Calculated properties

Compound; Space group; System; expt.; Functional; E_vac − E_VBM [eV]
InLaS2 (0001); P63/mmc; -; -; r2SCAN+rVV10; 5.15
BaNa2Te2 (0001); P-3m1; -; -; r²SCAN; 4.06
Nb3I6F (010); Cmce; -; -; r2SCAN+rVV10; 5.10
Te4S5 (100); C2; -; -; r2SCAN+rVV10; 5.36
Ti2Tl6O7 (11-20); R-3; -; -; r2SCAN+rVV10; 5.06
CsNO3; Pnma; (221) surface; -; r2SCAN+rVV10; 5.82
beta-copper iodide (0001); P-3m1; -; CuI (F-43m): ionisation energy 6 eV (photoemission threshold); r2SCAN+D4; 4.92
SnCa2Te3 (01-14); P-3m1; -; -; r2SCAN+rVV10; 4.23
Cd2TeS; P3m1; (11-20) surface; -; r2SCAN+rVV10; 5.53
thallium(I) perrhenate (TlReO4); Pbcn; (010) facet; -; r2SCAN+rVV10; 7.21
ThSi3N (0001); P-3m1; -; -; r²SCAN; 3.87
lead aluminate (PbAl2O4); Ama2; (100) facet; -; r²SCAN; 6.42
GaNa3As2 (010); Ibam; -; -; r²SCAN; 3.09
VAl3O6 (001); P21/m; -; -; r2SCAN+U; 5.04
TcMoCsO7 (010); Pmn21; -; -; r2SCAN+U+rVV10; 7.00
SrLi2Br4 (100); C2/m; -; -; r²SCAN; 7.42